First-principles data

Within r2SCAN+rVV10, an F atom (bonded to Ti of the surface; one of 2 alike) of reacted F2 (split into 2 × F (on Ti)) on bare TiN (100) substrate (surface coverage 0.86 nm⁻²) (remark: other products may be lower) is found to have an adsorbate–surface F–Ti bond length of 1.80 Å and a height relative to the topmost heavy atom of the surface before adsorption of 2.0 Å.